Calculated properties

Crystal & Symmetry & Functional & Enthalpy of formation [eV per atom] \\
\hline
MgSb₄Se₇ & No. 164 & r2SCAN+rVV10 & -0.5 \\
ω-tungsten diboride & - & r²SCAN & -0.3 \\
La₃Rh₄Si₄ & No. 71 & r²SCAN & -1.1 \\
half-Heusler DyPdBi & - & r²SCAN & -1.1 \\
Ba₂HgO₂Cl₂ & No. 12 & optB86b-vdW & -2.3 \\
ScCoGa₅ & No. 123 & r²SCAN & -0.4 \\
Ca₈HfTi₇O₂₄ & No. 87 & HSE & -3.3 \\
Ag2ZnSiTe4 & I-4 & r2SCAN+rVV10 & -0.2 \\